Computed values

- magnesium lead sulfide (MgPbS2) (#59), (010) face, film 17.1 angstroms in thickness: LDA ionization energy 4.8 eV
- (11-20) SiC surface (#166), film 13.9 angstroms in thickness: PBE computed band gap 0.0 eV [measured: bulk SiC (6H, P63mc): band gap 2.9 eV (298 K)]